Calculated properties

- Nb6IrAu (Pm-3): DFT-LDA (remark: doubtful: it includes the strain energy of another functional's geometry) formation energy -0.26 eV/atom